First-principles data

Crystal & System & Functional & Remark & Result \\
\hline
α-cristobalite SiO2(101) with 4.9 single silanols per nm² & etch step (*CH2)2(*O)SiF + HF(g) + NH3(g) → (*CH2)2SiF2 + *OH + NH3(g) (HF breaking the Si-O back bond, with NH3 as the proton's relay; CH2 in place of two of the site's O neighbours), 1.63 nm² cell & r2SCAN+rVV10 & this method missed its lab check on barriers & barrier height ΔE‡ above the adsorbed pre-reaction complex 1.63 eV; energy of the transition state with respect to the infinitely separated reactants 0.08 eV; transition-state energy relative to the adsorbed products 0.68 eV \\
Ge(100)-(2×1):F with one F per dimer atom & etch step (*Ge)2(*GeF)GeF + H2O(g) + H2O(g) → (*Ge)2(*GeF)Ge(OH) + HF(g) + H2O(g) (H2O replacing F, with a second H2O as the proton's relay), 1.28 nm² surface cell & HSE06-D3(BJ)//r2SCAN+rVV10 with a CCSD(T) cluster correction & r2SCAN+rVV10 missed its lab check on barriers & barrier height ΔE‡ above the adsorbed pre-reaction complex 0.50 eV; energy of the transition state with respect to the infinitely separated reactants -0.79 eV; transition-state energy relative to the adsorbed products 0.27 eV; ΔE_overall (maximum of later-state minus earlier-state energy, incl. desorption) 1.40 eV \\
clean Si(001)-2×1, strained by +1.5% in its plane & reaction SiH2Cl2(g) → SiHCl2* + H* (dissociative adsorption) at the two atoms of one dimer (bare Si and bare Si), 2.44 nm² cell & HSE06-D3(BJ)//r2SCAN+rVV10 & r2SCAN+rVV10 missed its lab check on barriers & ΔE‡ (from the adsorbed state) 0.29 eV; overall energy barrier (largest rise from any state to a later one) 0.29 eV \\
H-terminated Si0.5Ge0.5(100)-(2×1) with one H per dimer atom & etch step (*Si)GeH3 + *Ge-H → *Si + *Ge + GeH4(g) (GeH4 leaving, with a neighbour's H; once the site has reacted with 2 H2), at the Ge atom initially coordinated to three H at 1.53, 1.53 and 1.54 Å and one Si at 2.40 Å, breaking the 2.40 Å bond, 1.22 nm² supercell & rev-vdW-DF2//r2SCAN+rVV10 & r2SCAN+rVV10 missed its lab check on barriers; one random arrangement of the alloy & ΔE‡ 1.56 eV \\